Simulation summary

We ran GGA-PBEsol on BaMnO2S (P4/mmm) and found that its magnetic moment is 0.65 μB per atom. When Ta3VSe10 (Amm2) (at 1.5 GPa) is calculated with r²SCAN, the volume is 30.6 Å³ per atom.